First-principles data

DFT-PBEsol gives N_{O} (site 6 of 6) in tetragonal ordered W0.75Mo0.25O3 (space group P4) (1 of 24 replaced) a maximum local spin moment of 0.402 μB. DFT-PBEsol gives neutral H_{i} in orthorhombic Hf2NbN3 (space group Immm) (supercell of 30 atoms) a maximum change in position of a host atom of 0.104 Å. DFT-PBE gives monoclinic Hf2ZrMoC4 (space group C2/m) a length of lattice vector a of 10.76 Å, a b-axis length of 3.239 Å, a unit cell dimension c of 5.604 Å, a density ρ of 10.22 g/cm3, an average nearest-neighbor distance of 2.262 Å and a conventional-cell β of 100.0 deg. DFT-PBE gives the (001) surface of tetragonal WSi2 (space group I4/mmm) (3.9 Å film) a specific surface energy of 2.37 J m-2. PBE0@PBE gives the (010) surface of HfZrO4 (space group P21/m) (5.4 Å film) an ionisation energy of 6.72 eV. DFT-PBE predicts that hexagonal WSiC2 (space group P6_3mc) has a length of lattice vector a of 3.107 Å and a unit cell dimension c of 11.27 Å. PET-MAD-S 1.6 (machine-learned potential) predicts that Bi substituting for Te in WHfS2Te2 (space group P-6m2) (1 in 8) (remark: doubtful: it includes the strain energy of another functional's geometry) has a substitutional energy of 1.22 eV. DFT-PBEsol gives a (11-20) film of ordered InP0.5Sb0.5 (approximately 9 Å thick, {110} in cubic notation) a theoretical Eg (direct) of 0.932 eV.